DFT results

Task: estimate the r2SCAN+U result for CaV2O4 (Fddd).
Answer: number of electrons in occupied 3d states per V atom 3.1, occupied V 3d band center relative to the valence band maximum -2.28 eV, number of electrons in occupied 2p states per O atom 5.1 and occupied O 2p band center relative to the valence band maximum -4.14 eV